DFT results

Crystal; Case; Method; Remark; Ground-state Bader charge of Cl [e]; Bader charge on Cl in the core-hole state, including the charge of the hole [e]; Extra electrons in the adsorbate's Bader volumes with the core hole relative to the ground state (overestimate of charge transfer); Spread of initial-state Cl 2p3/2 binding-energy shifts over like sites (maximum minus minimum) [eV]
hydroxylated α-cristobalite SiO₂(101) (single silanols, 4.9 OH/nm²); "Cl atom (in Cl3HSW; bonded to W; accepting 2 H bonds from O; one of 3 alike) of the adsorbed product of the step O-WCl4* + H2S → O-WCl3(SH)* + HCl (earlier: WCl5 binds at O-H and loses Cl as HCl), adsorbed at an areal density of 0.61/nm²"; r2SCAN on r2SCAN+rVV10 geometries; the product may have lower forms; -0.58; 0.06; 0.15; 0.37